Simulation summary

DFT (PBEsol) gives tetragonal LiMg4InSn (space group P4/mmm, #123) a bulk modulus of 40 GPa.